Computed values

InMg7(101) (space group #139), half a layer of In termination above Mg by r²SCAN → direction-averaged surface stress (tensile positive) 0.3 N/m
Al2Ru(101) (space group #139), Al termination above Ru by r²SCAN → γ_surf 2.47 J m-2
C2H10AlB5N2O10(010) (space group #7), H (out of OH) termination above O (out of OH) and H, from the bulk band edges by HSE → electron affinity (EA) 1.17 eV
Nb2CaO4 (space group #57), O vacancy (V_O), site 4d at 0.49 0.64 0.25 by DD-RSH-CAM → 300 K emission peak width (FWHM) for capture of a VBM hole by the -1 charge state 0.34 eV
monoclinic HfO2, La–F defect pair (La_Hf–F_O) by r²SCAN → energy of the lowest-lying structure found with net charge 0 and pair distance 3.57 Å, referenced to the closest pair 0.29 eV, energy of the lowest-lying structure found with net charge 0 and pair distance 3.73 Å, referenced to the closest pair 0.39 eV, energy of the lowest-lying structure found with net charge 0 and pair distance 3.92 Å, referenced to the closest pair 0.33 eV, energy of the lowest-lying structure found with net charge 0 and pair distance 4.28 Å, referenced to the closest pair 0.35 eV, energy of the lowest-lying structure found with net charge 0 and pair distance 4.52 Å, referenced to the closest pair 0.34 eV, energy of the lowest-lying structure found with net charge 0 and pair distance 4.77 Å, referenced to the closest pair 0.29 eV
Sr2Ti2Sb2OF2 (space group I4/mmm), neutral Sb vacancy, Sb-rich by r²SCAN → defect formation energy without geometry optimisation 2.91 eV, net moment change 0.1 μ_B
YP3O9(001) (space group #11), YO termination above O and 2 O, from the bulk band edges by r²SCAN → ionization potential (IP) 7.26 eV
PbSb2O6-type CaSb2O6 (space group #162), F replacing O (F_O) by r2SCAN with HSE06 band edges (remark: further charges may be stable) → number of unpaired electrons per defect of charge +1 0.00, number of unpaired electrons per defect of charge 0 1